First-principles data

## amorphous Si2N2O with surface densities of 1.7 NH2, 3.4 OH and 3.4 NH per nm², surface N atom (bonded to 3 H and Si; donating an H bond to Cl, donating an H bond to N; 0.5 Å below the adsorbate-free surface's top heavy atom) beside intact adsorbed BCl3, adsorption density 0.85 nm⁻²
r2SCAN+rVV10 results
remark: one small patch, and a learned potential made the glass; the surface is metastable, as it has a lower form; a bond of the surface opens
minimum N–H bond length: 1.02 angstrom
maximum N–H bond length: 1.05 angstrom
N–Si bond length: 1.84 angstrom
H···A contact length of the donated hydrogen bond (A = Cl): 2.11 angstrom
H···A contact length of the donated hydrogen bond (A = N): 2.26 angstrom

## bare Mo(110), Si atom (bonded to 2 H and 2 N, and to 4 Mo of the surface) of intact adsorbed SiH2(NEt2)2, coverage 0.65 per nm²
PBEsol ΔSCF on r2SCAN+rVV10 geometries results
remark: not checked against measurements; at best metastable, as a reacted form is lower
core-level Si 2p3/2 binding-energy shift (relative to Si bonded to 2 H and 2 N in gaseous SiH2(NEt2)2, after adding the adsorbate-free surface's work function): -0.65 eV

## NiAl (Pm-3m), randomly placed Zr atoms on Al sites, 6.1 per 100 lattice sites, or 12% of the Al sites
DFT (PBEsol) results
g(E_F), electronic density of states per atom at the Fermi level: 0.43 states/(eV atom)

## a-In–Ga–Zn–O with cation ratio In:Ga:Zn = 2:3:1, Ga atom (bonded to 4 O; 3.96 Å from the defect) at interstitial H (charge -1; as a hydroxyl; nearest metals Ga at 2.4 Å, Ga at 2.5 Å, In at 2.6 Å, Ga at 2.7 Å and In at 2.9 Å)
r2SCAN meta-GGA results
remark: such values missed their lab check; a learned potential made the glass; it may ionize in a larger cell; metals trap two of the electrons, and in HSE06 such forms are almost never as stable as charge +1
gallium-71 quadrupolar coupling C_Q: 13.9 MHz
EFG asymmetry parameter η: 0.31

## amorphous HfO2 with 6.7×10¹⁴ F atoms/cm², etch step *HfF5 + HF(g) → *HfF5-F + H (on 1 O) (HF splitting its H-F bond), at a site where one Hf atom starts bonded to F at 1.89, F at 2.06, F at 2.09, F at 2.15, F at 2.16, O at 1.96 Å, 1.19 nm² cell
ωB97M-V//r2SCAN+rVV10 results
remark: not checked against measurements; an adsorbed atom ends beneath the surface; one patch of a glass that a learned potential made; one site of one small amorphous model; the surface is metastable, as it has a lower form
E(lowest product found) − E(separated reactants) for the same dissociation (product bonding may differ from the equation): -0.88 eV

## [Mn(C4H5O6)(H2O)4]⁺ dissolved in water, octahedral, sextet, ligand bound by 1 alcohol OH and 1 carboxyl O, protonated at alcohol O, carboxyl O and coordinated alcohol O; ligand, in any protonation state: L-tartrate
B3LYP-D4/C-PCM with 12 explicit outer waters results
mean Mn–O_carboxyl distance: 2.186 angstrom
average Mn–alcohol OH distance: 2.205 angstrom
mean Mn–O(water) bond distance: 2.226 angstrom
H-bond count with outer waters (solute as donor): 10
number of H-bonds accepted from outer-shell waters: 4

## quartz (silicon(IV) oxide) (P3221), S substituting for O neighboring Ge substituting for Si (SO–GeSi), charge -1, spin 1/2, about C1 symmetry, nucleus: O with 1 Si at 1.59 Å and 1 Ge at 1.81 Å, 1.81 Å from the atom with the most spin
DD-PBE0 on HSE06 geometries results
remark: a lower, rearranged state exists
¹⁷O isotropic hyperfine coupling constant: -34.2 MHz
A_dip(¹⁷O) (A∥ = A_iso + 2A_dip): -4.66 MHz
¹⁷O NQCC: -5.70 MHz
Voronoi spin population of the atom: 0.027 electrons

## uncovered (110) face of tungsten, C atom (bonded to 3 C, and to W of the surface) of intact adsorbed Ru(EtCp)2, adsorption density 0.88 nm⁻²
r2SCAN on r2SCAN+rVV10 geometries results
remark: partly dissociated, with a bond stretched by over 18%
net Bader charge of the carbon atom in the ground state: -0.22 e
q_Bader(C) with the core hole (hole charge included): -1.07 e
increase in the adsorbate's Bader electron population with the core hole (an overestimate of the charge transfer): 0.89

## reaction Ru(cymene)(tmm)* → Ru(cyclo[C(C(CH3)2)CHCHC(CH3)CHCH])(tmm)* + H* on Ru(0001) precovered with 3.8 NH per nm², 1.59 nm² cell, cymene: p-cymene, tmm: trimethylenemethane
harmonic transition-state theory on RPBE//rev-vdW-DF2 results
remark: any barrier to entering the layer is left out; may be too fast, as any rise to the separated fragments isn't counted
log10 of the reactive sticking probability at 300 °C, assuming no blocking by the layer: -26.4

## the gas-phase ligand exchange Ti(CH3)Cl3 + AlH(CH3)2 → TiH(CH3)Cl2 + Al(CH3)2Cl
ωB97M-V//ωB97X-D3(BJ) results
remark: not checked against measurements
molar reaction enthalpy Δ_rH at T = 298 K: 10.3 kJ/mol
ΔG_r at 1 bar and 100 °C: 3.9 kJ/mol
ΔG_r at 1 bar and 200 °C: 2.3 kJ/mol
ΔG_r at 1 bar and 300 °C: 0.6 kJ/mol
ΔG_r at 1 bar and 400 °C: -1.0 kJ/mol

## saturated AlN(10-10) with one Al–NH2 bond per topmost Al and one N–H bond per topmost N, band of the rock of NH2 bonded to Hf (2 modes per cell) at the reacting site after the step N-H* + N-Hf(NH2)3* → (N)2Hf(NH2)2* + NH3 (earlier: HfCl4 binds at N-H and loses Cl as HCl, then NH3 replaces the grafted group's Cl with NH2, releasing HCl (three times)), supercell cross-section 0.9 nm²
DFT (PBEsol) results
remark: not checked against measurements; the product may have lower forms; less sure, as it couples to atoms that were held
absolute IR intensity A per cell (E-field perpendicular to the surface): 0.7 km/mol

## a-In–Ga–Zn–O with cation ratio In:Ga:Zn = 3:2:1, In atom (bonded to 4 O; to 5 O without the defect; 2.41 Å from the defect) at an O vacancy with one H 2.0 Å away (charge -1; as H on metal; the missing O was bonded to 3 In and 1 Ga; the metals nearest to the vacant site are Ga at 1.8 Å, In at 1.8 Å, In at 2.2 Å, In at 2.4 Å and Ga at 3.8 Å)
r2SCAN meta-GGA results
remark: such values missed their lab check, which had only other elements; a learned potential made the glass; it may ionize in a larger cell; metals trap two of the electrons, and in HSE06 such forms are almost never as stable as charge +1
¹¹⁵In C_Q: 186 MHz
EFG asymmetry parameter η: 0.61